First-principles data

1. gas-phase reaction MoO2Br2 + SiH(OSiH3)3 → MoH(O)(OSi(OSiH3)3)Br2, second reactant: a molecular model of a hydride; surface modeled: silica: ωB97X-D3(BJ) q(Mo) (Hirshfeld, reactant 1) 0.83 e, R_Si–H (reacting bond in reactant 2) 1.47 Å, Mayer bond order of the reacting Si-H bond in the second reactant 0.97, q_Hirshfeld(Si) at the reaction site in reactant 2 0.56 e